Computed values

Compound, Case, Method, Remark, Result
"Mg_6 cluster on α-cristobalite SiO2(101) (2.4 OSiMe3/nm², 2.4 OH/nm²)", "most favorable adsorption geometry found, cluster unreacted with the surface", PBEsol, the same calculation in r2SCAN+rVV10 missed its lab check; may include a change of the surface itself; an atom lies within the surface; rests on an intact structure that is metastable against reacting with the surface, per-atom energy with the bulk metal as zero 1.14 eV; E_b/n relative to isolated gas-phase atoms (positive = bound) 0.57 eV; ΔE of fission into supported clusters of size 3 and 3 1.24 eV
cluster of 2 Zn atoms on the clean β-Si3N4(0001) surface, "most favorable adsorption geometry found, cluster unreacted with the surface", r2SCAN+rVV10, "this method missed its lab check; the surface is metastable, as it has a lower form; the flat form isn't level", per-atom energy with the bulk metal as zero -0.15 eV; E_b/n relative to isolated gas-phase atoms (positive = bound) 1.83 eV
"4-atom Pd cluster on hydroxylated monoclinic HfO2(-111), with 2.3 terminal OH and 2.3 bridging OH per nm²", "most favorable adsorption geometry found, cluster unreacted with the surface", r2SCAN+rVV10, this method missed its lab check; may include a change of the surface itself; this method wrongly makes the bulk metal magnetic, per-atom energy with the bulk metal as zero 1.59 eV
a 2-atom Fe cluster on bare GaN(10-10), "lowest form found, unreacted with the surface", PBEsol, the same calculation in r2SCAN+rVV10 missed its lab check, per-atom energy with the bulk metal as zero 1.95 eV; E_b/n relative to isolated gas-phase atoms (positive = bound) 3.71 eV